DFT results

MnCu₄Au₅ (P4/mmm) by DFT-r2SCAN → ω_p 7.43 eV, square root of the mean-square Fermi velocity 10.2 ×10⁵ m/s, ρλ 9.54 ×10⁻¹⁶ Ω m², ω_p,min 7.24 eV, largest intraband plasma frequency 7.81 eV, electrical resistivity times electron mean free path (ρ·λ) for transport along the best axis 9.20 ×10⁻¹⁶ Ω m²
Ba11Sb10 (Immm) by r2SCAN+rVV10 → ω_p 0.42 eV, square root of the mean-square Fermi velocity 2.72 ×10⁵ m/s, ρλ 932 ×10⁻¹⁶ Ω m², ω_p,min 0.35 eV, largest intraband plasma frequency 0.52 eV, electrical resistivity times electron mean free path (ρ·λ) for transport along the best axis 920 ×10⁻¹⁶ Ω m²
Hf4RhGa (I422) by DFT-r2SCAN → ω_p 3.19 eV, square root of the mean-square Fermi velocity 3.72 ×10⁵ m/s, ρλ 19.1 ×10⁻¹⁶ Ω m², ω_p,min 1.68 eV, largest intraband plasma frequency 4.99 eV, electrical resistivity times electron mean free path (ρ·λ) for transport along the best axis 8.12 ×10⁻¹⁶ Ω m²
PtCuZnAl (F-43m) by DFT-r2SCAN → ω_p 8.54 eV, square root of the mean-square Fermi velocity 12.0 ×10⁵ m/s, ρλ 8.19 ×10⁻¹⁶ Ω m²
Rh3PdZn4 (I4/mmm) by DFT-r2SCAN → ω_p 5.14 eV, square root of the mean-square Fermi velocity 6.09 ×10⁵ m/s, ρλ 12.3 ×10⁻¹⁶ Ω m², ω_p,min 4.75 eV, largest intraband plasma frequency 5.33 eV, electrical resistivity times electron mean free path (ρ·λ) for transport along the best axis 11.6 ×10⁻¹⁶ Ω m²
NbV2Sn (P4/mmm) by DFT-r2SCAN → ω_p 2.70 eV, square root of the mean-square Fermi velocity 3.09 ×10⁵ m/s, ρλ 22.2 ×10⁻¹⁶ Ω m², ω_p,min 2.55 eV, largest intraband plasma frequency 2.77 eV, electrical resistivity times electron mean free path (ρ·λ) for transport along the best axis 21.9 ×10⁻¹⁶ Ω m²
Ba₂Sb₂As (Immm) by r2SCAN+rVV10 → ω_p 3.96 eV, square root of the mean-square Fermi velocity 7.06 ×10⁵ m/s, ρλ 24.6 ×10⁻¹⁶ Ω m², ω_p,min 0.59 eV, largest intraband plasma frequency 6.12 eV, electrical resistivity times electron mean free path (ρ·λ) for transport along the best axis 10.9 ×10⁻¹⁶ Ω m²
Mn₃TiS₆ (R3) by DFT-r2SCAN → ω_p 0.97 eV, square root of the mean-square Fermi velocity 1.68 ×10⁵ m/s, ρλ 96.7 ×10⁻¹⁶ Ω m², ω_p,min 0.91 eV, largest intraband plasma frequency 1.08 eV, electrical resistivity times electron mean free path (ρ·λ) for transport along the best axis 80.0 ×10⁻¹⁶ Ω m²
LaMgCu₁₇ (R3m) by DFT-r2SCAN → ω_p 4.39 eV, square root of the mean-square Fermi velocity 5.61 ×10⁵ m/s, ρλ 15.4 ×10⁻¹⁶ Ω m², ω_p,min 4.14 eV, largest intraband plasma frequency 4.85 eV, electrical resistivity times electron mean free path (ρ·λ) for transport along the best axis 12.9 ×10⁻¹⁶ Ω m²
LaZrSb (I4/mmm) by r2SCAN+rVV10 → ω_p 2.66 eV, square root of the mean-square Fermi velocity 3.12 ×10⁵ m/s, ρλ 24.6 ×10⁻¹⁶ Ω m², ω_p,min 1.22 eV, largest intraband plasma frequency 3.14 eV, electrical resistivity times electron mean free path (ρ·λ) for transport along the best axis 17.7 ×10⁻¹⁶ Ω m²
HfZr₂NiRh₂Al₃ (Amm2) by DFT-r2SCAN → ω_p 3.32 eV, square root of the mean-square Fermi velocity 3.73 ×10⁵ m/s, ρλ 18.4 ×10⁻¹⁶ Ω m², ω_p,min 1.89 eV, largest intraband plasma frequency 5.10 eV, electrical resistivity times electron mean free path (ρ·λ) for transport along the best axis 8.23 ×10⁻¹⁶ Ω m²
Mg₂Pd₃Si (Cmmm) by DFT-r2SCAN → ω_p 5.92 eV, square root of the mean-square Fermi velocity 7.70 ×10⁵ m/s, ρλ 11.2 ×10⁻¹⁶ Ω m², ω_p,min 5.74 eV, largest intraband plasma frequency 6.08 eV, electrical resistivity times electron mean free path (ρ·λ) for transport along the best axis 10.4 ×10⁻¹⁶ Ω m²